Simulation summary

Task: estimate the r2SCAN on HSE06 geometries result for the C-Hf pair (C(Al)–Hf(Al)) in α-alumina (R-3c) (charge +1, spin 1/2, about C3 symmetry, nucleus: Al with 6 O at 1.77 to 2.21 Å, 3.0 Å from the atom with the most spin, mean of 3 alike) (remark: this charge is never the stable one; the sign means little, as η is near 1).
Answer: ²⁷Al CQ -6.89 MHz

Q: What does DD-PBE0 on HSE06 geometries give for Mg on Al's site next to Zr on Al's site in wurtzite AlN (P63mc) (charge -1, spin 1/2, about Cs symmetry, nucleus: Al with 4 N at 1.83 to 1.90 Å, 3.13 Å from the atom with the most spin, mean of 2 alike)?
A: The ²⁷Al CQ is 3.60 MHz and the Voronoi atomic spin population ρ is 0.008 electrons.